Computed values

monoclinic potassium magnesium iodide K$_{2}$MgI$_{4}$ (space group #11) was studied in r2SCAN+rVV10, where its mean Bader basin volume (K) equals 23.5 Å³, its mean Bader basin volume (Mg) equals 7.0 Å³ and its mean Bader basin volume (I) equals 59.0 Å³.